Computed values

1. H interstitial near the Si(111) interface with Si<sub>3</sub>N<sub>4</sub>, 4.1 Å into the Si from interface 2, bonded to 2 Si at charge +1, bonded to 1 Si at charge -1: TASK (remark: one site in one model; shallow levels aren't counted; its depth differs with its charge) thermodynamically stable charge state with the Fermi level at the Si valence band maximum 1 e, q(E<sub>F</sub> = E<sub>C</sub>), Si -1 e
2. SiO<sub>2</sub> on (001)-oriented Si (structure model 3), Si dangling bond (backed by three Si, a centre of the Pb family) with added O near the interface, 0.9 Å on the silicon side of interface no. 1: r2SCAN (remark: one site in one model; shallow levels aren't counted; a lower structure may be missing; the passivant also bonds to other atoms; includes a wider rearrangement of the stack; its rebonding leaves an atom further out short of a bond) thermodynamically stable charge state with the Fermi level at the Si valence band maximum 1 e, q(E<sub>F</sub> = E<sub>C</sub>), Si 0.00 e